First-principles data

With r2SCAN, we obtain for C6 In2 Nb7 (P-3m1, no. 164) a formation energy of -0.6 eV/atom.